crystal & system & theory & remark & ²⁷Al Fermi contact coupling A$_{iso}$ [MHz] & ²⁷Al anisotropic hyperfine constant b (A∥ = a + 2b) [MHz] \\
\hline
2H-AlN & germanium atom occupying an aluminum lattice site adjacent to a nitrogen vacancy, charge +1, spin 1/2, about Cs symmetry, nucleus: Al with 4 N at 1.88 to 1.90 Å, 6.17 Å from the atom with the most spin, mean of 2 alike & r2SCAN on HSE06 geometries & the isotropic part lacks core polarization & 12.9 & 1.37 \\
α-Al$_2$O$_3$ & yttrium atom occupying an aluminum lattice site adjacent to an oxygen vacancy, charge -1, spin 1/2, about C1 symmetry, nucleus: Al with 5 O at 1.82 to 2.05 Å, 2.7 Å from the atom with the most spin & DD-PBE0 on HSE06 geometries & the isotropic part lacks core polarization & 470 & 23.4 \\